DFT results

[r2SCAN meta-GGA] Ca2RhGa7 [P-4m2]: average QTAIM atomic volume of Ca = 14.3 Å³, average QTAIM atomic volume of Rh = 22.5 Å³, average QTAIM atomic volume of Ga = 19.8 Å³
[r2SCAN meta-GGA] TaNb5Ru4 [C2/m]: average QTAIM atomic volume of Ta = 14.6 Å³, average QTAIM atomic volume of Nb = 14.2 Å³, average QTAIM atomic volume of Ru = 18.8 Å³
[r2SCAN meta-GGA] La2Ir5Ge3 [Ibam]: average QTAIM atomic volume of La = 20.0 Å³, average QTAIM atomic volume of Ir = 20.9 Å³, average QTAIM atomic volume of Ge = 14.4 Å³
[r2SCAN meta-GGA] CaPtAl [Pnma]: average QTAIM atomic volume of Ca = 13.2 Å³, average QTAIM atomic volume of Pt = 36.3 Å³, average QTAIM atomic volume of Al = 10.2 Å³
[r2SCAN+rVV10] K2CaZnBi2 [Ibam, #72]: average QTAIM atomic volume of K = 25.4 Å³, average QTAIM atomic volume of Ca = 16.5 Å³, average QTAIM atomic volume of Zn = 21.1 Å³, average QTAIM atomic volume of Bi = 60.1 Å³
[r2SCAN meta-GGA] Ni3Rh3Ir2 [C2/m, #12]: average QTAIM atomic volume of Ni = 10.3 Å³, average QTAIM atomic volume of Rh = 13.7 Å³, average QTAIM atomic volume of Ir = 15.3 Å³
[r2SCAN meta-GGA] SrFe2Al9 [P6/mmm, #191]: average QTAIM atomic volume of Sr = 20.8 Å³, average QTAIM atomic volume of Fe = 34.5 Å³, average QTAIM atomic volume of Al = 13.6 Å³
[r2SCAN meta-GGA] Gd2WO6 [C2/c, #15]: average QTAIM atomic volume of Gd = 14.2 Å³, average QTAIM atomic volume of W = 9.6 Å³, average QTAIM atomic volume of O = 13.4 Å³
[r2SCAN meta-GGA] La3Mg2Au3Sn [Amm2]: average QTAIM atomic volume of La = 23.7 Å³, average QTAIM atomic volume of Mg = 8.3 Å³, average QTAIM atomic volume of Au = 36.5 Å³, average QTAIM atomic volume of Sn = 30.8 Å³
[r2SCAN meta-GGA] YPd9Au2 [P4/mmm, #123]: average QTAIM atomic volume of Y = 12.9 Å³, average QTAIM atomic volume of Pd = 16.2 Å³, average QTAIM atomic volume of Au = 17.4 Å³
[r2SCAN+rVV10] Ba2PtS3 [Immm]: average QTAIM atomic volume of Ba = 26.2 Å³, average QTAIM atomic volume of Pt = 24.4 Å³, average QTAIM atomic volume of S = 27.7 Å³
[r2SCAN+rVV10] ScInTe3 [Cmc2_1, #36]: average QTAIM atomic volume of Sc = 12.0 Å³, average QTAIM atomic volume of In = 23.6 Å³, average QTAIM atomic volume of Te = 43.2 Å³